First-principles data

## melt-quenched amorphous InGaZnO4 (quench rate 3 K/ps), O atom (bonded to 3 Ga; 2.48 Å from the defect) at interstitial H (charge -1; as H on metal; nearest metals Zn at 1.6 Å, Ga at 2.0 Å, Zn at 2.2 Å, Zn at 2.8 Å and Ga at 2.9 Å)
HSE06 on r2SCAN geometries results
remark: such values missed their lab check; a learned potential made the glass; usually not the lowest form at this charge
quadrupole coupling C_Q of ¹⁷O: 6.49 MHz